Zn2Rh7Sr3 (R-3m, no. 166)
functional: DFT-r2SCAN
Sr 4d partial density of states at the Fermi level per eV per Sr atom: 0.16
Rh 4d partial density of states at the Fermi level per eV per Rh atom: 1.10
Zn 3d partial density of states at the Fermi level per eV per Zn atom: 0.023